With LAK on r²SCAN geometries, we obtain for an O atom (bonded to 1 In and 2 Ga at 1.88 to 2.15 Å) in amorphous InGaZnO_x (In/Ga/Zn molar ratio 3/1/1) (defect-free, quenched sample 6) (remark: such values missed their lab check; a learned potential made the glass; the sign means little, as η is near 1) a ¹⁷O NMR quadrupolar coupling parameter C_Q of -4.39 MHz. Calculations on Nb on Ta's site at the 1/2⟨111⟩ 71° mixed dislocation in elemental tantalum (Im$\bar{3}$m) (Burgers vector 1/2⟨111⟩, line along ⟨111⟩, glide plane (110), one defect per 8.5 Å of line) with DFT (PBEsol) (remark: the same calculation in r2SCAN missed its lab check) yield a defect–dislocation interaction energy, with attraction counted as positive of 0.05 eV.